DFT results

crystal; symmetry; system; theory; remark; result
Ta4NiPt; I422; -; mBEEF; -; "density of electronic states g(E) within roughly 0.4 eV on either side of the Fermi level 0.768 states/eV per atom; mixing enthalpy with respect to I4/mcm Ta2Ni and I4/mcm Ta2Pt -8.281 meV/atom"
LaPtO4; P-1; -; BEEF-vdW; -; density of electronic states g(E) within roughly 0.4 eV on either side of the Fermi level 0.569 states/eV per atom
TiNb3Co7Cu; Cm; neutral niobium vacancy (next to 9 Co, 3 Cu, 3 Nb and 1 Ti), 36 atoms/cell; LDA; -; density of electronic states g(E) within roughly 0.4 eV on either side of the Fermi level 1.338 states/eV per atom
SrLa2Sn2; P4/mbm; substitutional antimony impurity at the tin site, 1 in every 12 substituted; vdW-DF-cx; -; density of electronic states g(E) within roughly 0.4 eV on either side of the Fermi level 0.817 states/eV per atom
δ-Cr; -; -; OFR2; -; density of electronic states g(E) within roughly 0.4 eV on either side of the Fermi level 0.764 states/eV per atom
NbVGe2Sb2; P4mm; neutral antisite antimony on the vanadium sublattice, 24 atoms/cell; MS-B86bl; -; density of electronic states g(E) within roughly 0.4 eV on either side of the Fermi level 0.422 states/eV per atom
CrMoRu6; P-6m2; -; WC; -; density of electronic states g(E) within roughly 0.4 eV on either side of the Fermi level 1.042 states/eV per atom
Ca6In2O; Fm-3m; -; r2SCAN; doubtful; density of electronic states g(E) within roughly 0.4 eV on either side of the Fermi level 0.666 states/eV per atom
RhPt5In2; Pbam; Co substituting for Rh, 1 in 4; HSE06; -; "density of electronic states g(E) within roughly 0.4 eV on either side of the Fermi level 0.443 states/eV per atom; degree of spin polarisation around E_F -1.69 %; net spin magnetization integrated over the cell 1.183 μ_B; largest local spin magnetic moment μ_spin 2.494 μ_B"
MnPd9Ga2; P4/mmm; neutral palladium vacancy (site 3 of 4), 48 atoms/cell; r2SCAN+rVV10; not the ground state; "density of electronic states g(E) within roughly 0.4 eV on either side of the Fermi level 0.719 states/eV per atom; degree of spin polarisation around E_F -1.57 %; largest local spin magnetic moment μ_spin 4.220 μ_B"
Nb2GaC; R-3m; substitutional cadmium impurity at the gallium site, 1 in every 7 substituted; PBEsol; -; density of electronic states g(E) within roughly 0.4 eV on either side of the Fermi level 0.435 states/eV per atom
Sr2AuBi; P4/mmm; neutral gold vacancy, 32 atoms/cell; HSE06; -; density of electronic states g(E) within roughly 0.4 eV on either side of the Fermi level 0.270 states/eV per atom
BaCa2Au2; Cmc2_1; neutral calcium vacancy (4-fold site), 30 atoms/cell; WC; -; density of electronic states g(E) within roughly 0.4 eV on either side of the Fermi level 0.673 states/eV per atom
La2YO3; P-3m1; neutral yttrium vacancy, 24 atoms/cell; vdW-DF-cx; -; density of electronic states g(E) within roughly 0.4 eV on either side of the Fermi level 0.371 states/eV per atom
Ti3ZnCN; P-3m1; substitutional boron impurity at the carbon site, 1 in every 8 substituted; HSE06; -; density of electronic states g(E) within roughly 0.4 eV on either side of the Fermi level 0.309 states/eV per atom
PdNi5Se8; I-4m2; neutral Pd-on-Se antisite (next to 4 Ni), 28-atom cell; PBEsol; -; density of electronic states g(E) within roughly 0.4 eV on either side of the Fermi level 0.546 states/eV per atom
PtCu3; I4/mmm; Pd substituting for Cu (site 2 of 2), 1 in 24; mBEEF; -; density of electronic states g(E) within roughly 0.4 eV on either side of the Fermi level 0.413 states/eV per atom
MgZrGa6; P4/mmm; substitutional mercury impurity at the gallium site (site 2 of 2), 1 in every 24 substituted; r2SCAN+SOC; -; density of electronic states g(E) within roughly 0.4 eV on either side of the Fermi level 0.342 states/eV per atom
Al4N2PSb; Cm; -; TM; doubtful: the cells may differ in a second way, such as a distortion that only some of them made, so their differences needn't come from the stated change; density of electronic states g(E) within roughly 0.4 eV on either side of the Fermi level 0.177 states/eV per atom
YIn7; Fm-3m; neutral antisite indium on the yttrium sublattice, 32 atoms/cell; PBEsol; -; density of electronic states g(E) within roughly 0.4 eV on either side of the Fermi level 0.485 states/eV per atom
Nb3Ir; Pm-3n; substitutional antimony impurity at the iridium site, Sb doping level: 12.5%; HSE06; -; density of electronic states g(E) within roughly 0.4 eV on either side of the Fermi level 0.550 states/eV per atom
Y3Ru2Al9; Immm; -; BEEF-vdW; -; density of electronic states g(E) within roughly 0.4 eV on either side of the Fermi level 0.418 states/eV per atom
La4Ni6Pt2SiGe7; I-42m; -; r2SCAN; -; "density of electronic states g(E) within roughly 0.4 eV on either side of the Fermi level 0.572 states/eV per atom; mixing enthalpy with respect to P-4m2 La2Ni3PtGe4 and P-4m2 La2Ni3PtSi4 2.745 meV/atom"
spinel Mg2VO4; -; -; r2SCAN; -; "density of electronic states g(E) within roughly 0.4 eV on either side of the Fermi level 0.365 states/eV per atom; degree of spin polarisation around E_F 100 %; largest local spin magnetic moment μ_spin 1.023 μ_B"